V-substituted InGaZnO4 (R3m, 11.1% of the Zn sublattice, 1.4×10²¹ cm⁻³), crystal with Ga and Zn in separate layers, periodic array of neutral dopants, at the undoped r2SCAN lattice, no spin-orbit coupling; r²SCAN (remark: not checked against measurements); EF − E_CBM: 1.300 eV
Ta-doped Zn2SnO4 (P4122), 25% Ta_Sn, 3.1×10²¹ cm⁻³, periodic array of neutral dopants, at the undoped r2SCAN lattice, no spin-orbit coupling; HSE06 on r²SCAN geometries (remark: not checked against measurements); electron Fermi energy (EF − Ec) with the donors replaced by host atoms and their electrons compensated by jellium: 2.056 eV
GaSb (F-43m) with Ge on 6.25% of the Ga sites (1.1×10²¹ cm⁻³), periodic array of neutral dopants, at the undoped r2SCAN+rVV10 lattice, no spin-orbit coupling; TASK on r²SCAN geometries (remark: not checked against measurements); EF − EC (rigid-band approximation, undoped host at the same electron concentration): 0.700 eV; g(EF) of the undoped host in the rigid-band model at equal electron concentration: 5.5e+21 per eV per cm³
Ia-3 phase of In2O3 with titanium incorporated at 1.56% of its indium sites (4.8×10²⁰ dopants per cm³), periodic array of neutral dopants, site beside 6 O, at the undoped r2SCAN lattice, site symmetry 2, no spin-orbit coupling; TASK on r²SCAN geometries (remark: not checked against measurements; another form is close in energy, and other methods may prefer it); EF − E_CBM: 0.736 eV
MgZnO2 (Pmc21) with Hf on 3.12% of the Mg sites (6.6×10²⁰ cm⁻³), ordered alloy, periodic array of neutral dopants, at the undoped r2SCAN lattice, no spin-orbit coupling; TASK on r²SCAN geometries (remark: not checked against measurements; the Fermi level is uncertain); EF − E_CBM: 1.036 eV
InAlP2 (P-4m2) with Si on 3.12% of the Al sites (3.4×10²⁰ cm⁻³), ordered alloy, periodic array of neutral dopants, at the undoped r2SCAN lattice, no spin-orbit coupling; TASK on r²SCAN geometries (remark: not checked against measurements; the sampled k-points may miss some valleys); EF − E_CBM: 0.035 eV
BP (F-43m) with C on 1.56% of the B sites (6.7×10²⁰ cm⁻³), periodic array of neutral dopants, at the undoped r2SCAN lattice, no spin-orbit coupling; HSE06 on r²SCAN geometries (remark: not checked against measurements; the Fermi level is uncertain); EF − E_CBM: 0.154 eV
ZnO (space group P63mc) doped with 1.2×10²¹ cm⁻³ Bi (2.78% of the Zn sublattice), periodic array of neutral dopants, at the undoped r2SCAN lattice, no spin-orbit coupling; HSE06 on r²SCAN geometries (remark: not checked against measurements); EF − EC (rigid-band approximation, undoped host at the same electron concentration): 1.175 eV; g(EF) of the undoped host in the rigid-band model at equal electron concentration: 1.9e+21 per eV per cm³
BAs (F-43m) with Ge on 3.12% of the B sites (1.1×10²¹ cm⁻³), periodic array of neutral dopants, at the undoped r2SCAN lattice, no spin-orbit coupling; TASK on r²SCAN geometries (remark: not checked against measurements); electron Fermi energy (EF − Ec) with the donors replaced by host atoms and their electrons compensated by jellium: 0.313 eV
ZnO:Bi (P6_3mc, N_Bi = 5.9×10²⁰ cm⁻³, substitutional on 1.39% of the Zn sublattice), periodic array of neutral dopants, at the undoped r2SCAN lattice, no spin-orbit coupling; TASK on r²SCAN geometries (remark: not checked against measurements); EF − EC (rigid-band approximation, undoped host at the same electron concentration): 0.789 eV; g(EF) of the undoped host in the rigid-band model at equal electron concentration: 1.4e+21 per eV per cm³
Zn2SnO4 (P4122) with a 3.12% Al fraction on the Zn sublattice (7.7×10²⁰ cm⁻³), periodic array of neutral dopants, site beside 6 O, at the undoped r2SCAN lattice, no spin-orbit coupling; r²SCAN (remark: not checked against measurements); EF − E_CBM: 0.960 eV
wurtzite CdS (P63mc) with an In-for-Cd substitution level of 2.78%, 5.5×10²⁰ per cm³, periodic array of neutral dopants, at the undoped r2SCAN+rVV10 lattice, no spin-orbit coupling; r²SCAN (remark: not checked against measurements); EF − EC (rigid-band approximation, undoped host at the same electron concentration): 0.946 eV; g(EF) of the undoped host in the rigid-band model at equal electron concentration: 1.3e+21 per eV per cm³